When a freestanding (111)-oriented Hf0.5Zr0.5O2 thin film 5 cation layers thick, cut from the ferroelectric orthorhombic Pca2_1 phase (polar axis c, Hf and Zr in alternate planes, with 4 × (O added as a peroxide) on each face per 45 Å² cell) is calculated with PBEsol on r2SCAN+rVV10 geometries (remark: not checked against measurements), the vacuum-level shift on going from the negatively to the positively polarised face is -1.02 eV.